[r2SCAN+rVV10] (110)-oriented tetragonal In3Se4 surface in I-42m, no. 121: workfunction = 4.86 eV
[r²SCAN] (103)-oriented tetragonal Hf2Ga surface in I4/mcm, no. 140: workfunction = 3.75 eV
[r²SCAN] (001)-oriented orthorhombic Y2Se surface in Cmcm, no. 63: workfunction = 3.27 eV
[r²SCAN] (10-10)-oriented hexagonal Ba2Cd6Sn3 surface in P-62m, no. 189: workfunction = 3.02 eV